Si(100)-(2×1), with one H on each dimer atom, loss peak (mostly the Si-H stretch of SiH bonded to three Si) in the infrared difference spectrum (after less before, reacting groups only, field normal to the surface, 20 cm-1 line width) of the step Si-H* + Ir(acac)3 → Si-Ir(acac)2* + Hacac, 1.2 nm² cell by r2SCAN+rVV10 (remark: the product may have lower forms) → band position (harmonic approximation) 2162 1/cm
SiO$_{2}$(101) (α-cristobalite, 4.9 single silanols/nm²), band of the antisymmetric deformation of CH3 bonded to N (2 modes per cell) at the reacting site after the step O-HfCl3* + MeNH2 → O-HfCl2(NHMe)* + HCl (earlier: HfCl4 binds at O-H and loses Cl as HCl), 1.6 nm² cell by PBEsol (remark: such values missed their lab check in r2SCAN+rVV10; another conformer than in r2SCAN+rVV10; the product may have lower forms) → ω$_{harm}$ (intensity-weighted mean) 1426 1/cm